Calculated properties

| crystal | symmetry | system | theory | remark | result | experiment |
|---|---|---|---|---|---|---|
| Sc2NiIn | P4/mmm | C_i (q = 0), 32-atom cell | hybrid DFT (HSE06) | - | density of states within about 0.4 eV of the Fermi level 0.365 states/eV per atom | - |
| (11-20) Ti4AlSiC2 surface | P-6m2 | 4.5 Å film | DFT (r2SCAN) | - | calculated band gap 0.00 eV | - |
| rhombohedral perovskite LaMnO3 | - | - | DFT (PBEsol) | - | largest spin moment on one atom 3.095 μB | LaMnO3 (Pnma): ordered moment = 3.7 μB (for Mn) |
| MgB7 | C2/m | Cd_B (site 2 of 5), 1 in 56 | DFT (PBEsol) | - | substitution energy 6.20 eV | - |
| YNiAu | P21/c | - | DFT-LDA | - | density of states within about 0.4 eV of the Fermi level 0.670 states/eV per atom | - |
| Hf2ZrIr9 | P4/mmm | Ta_Hf, 1 in 4 | r²SCAN+D3(BJ)+SOC | - | density of states within about 0.4 eV of the Fermi level 0.632 states/eV per atom | - |
| TiNb2Mo | Fm-3m | (110) surface, 11.3 Å film | SG4 | doubtful: it includes the strain energy of another functional's geometry | surface energy 2.43 J/m2 | - |
| FrZnAs | P63/mmc | Cd_Zn, 1 in 8 | RS-DDH | - | calculated widest gap near the Fermi level 0.468 eV; calculated gap between filled and empty levels 0.468 eV | - |
| (100) WRu4Al3 surface | I4/mmm | 8.5 Å film | DFT (r2SCAN) | - | density of states within about 0.2 eV of the Fermi level 0.565 states/eV per atom | - |
| Au3Ag7Zn | P3 | Cu_Au, 1 in 9 | DFT-LDA | doubtful | density of states within about 0.4 eV of the Fermi level 0.247 states/eV per atom | - |
| ScInAlN3 | P3m1 | V_Al (q = 0) (site 1 of 2), 36-atom cell | DFT-LDA | doubtful: the moment doesn't fit the electron count, so bands are partly filled on this k-mesh | net spin moment of the cell 1.555 μB; largest spin moment on one atom 0.210 μB | - |
| NbCo2Cu | Fm-3m | Au_Cu, 1 in 8 | vdW-DF-cx | doubtful: it includes the strain energy of another functional's geometry | substitution energy 0.21 eV | - |
| HfPtGe | P31m | H_i (q = 0), 27-atom cell, from the pure elements | vdW-DF | doubtful: it includes the strain energy of another functional's geometry | defect formation energy 0.64 eV | - |
| (100) CeCoGe surface | P4/nmm | 4.1 Å film | SevenNet-l3i5 (machine-learned potential) | - | surface energy 0.96 J/m2 | - |
| Zr5Sn3C | P63/mcm | Pb substituting for Sn, 1 in 12 | HSEsol | - | density of states within about 0.4 eV of the Fermi level 0.438 states/eV per atom | - |
| La2Pd5Zn2 | P4/mmm | V_La (q = 0) (16-fold site), 36-atom cell, from the pure elements | hybrid DFT (HSE06) | doubtful: it includes the strain energy of another functional's geometry | defect formation energy 3.29 eV | - |
| K5AuBi2 | R-3m | Rb substituting for K (next to 6 Bi and 8 K), 1 in 20 | SG4 | - | substitution energy 0.00 eV | - |
| (100) Zr4TiIn3 surface | I4/mmm | 10.8 Å film | PET-OMAD-S (machine-learned potential) | - | surface energy 1.49 J/m2 | - |
| Sc2NiIn2Sn4 | Cmmm | - | hybrid DFT (HSE06) | - | calculated band gap 0.00 eV | - |
| Sr2NiGe | R3m | - | MACE-MPA-0 (machine-learned potential) | - | lowest optical phonon at the zone centre (negative if imaginary) 73.54 cm⁻¹ | - |
| (100) Ag2HgSiSe4 surface | I-42m | 8.8 Å film | DFT (r2SCAN) | - | ionization energy 5.78 eV | - |
| PdAg5 | Cmmm | Ni substituting for Pd, 1 in 6 | DFT (r2SCAN) | - | density of states within about 0.4 eV of the Fermi level 0.301 states/eV per atom | - |
| BaRhTeO6 | P312 | (11-20) surface, 5.2 Å film | HISS | doubtful: this k-mesh is coarse for a metal | ionization energy 7.48 eV | - |
| Sc4Co3Zn | P4/mmm | - | r²SCAN+rVV10 | - | density of states within about 0.4 eV of the Fermi level 0.507 states/eV per atom; spin polarisation near the Fermi level 16.12 %; largest spin moment on one atom 1.189 μB | - |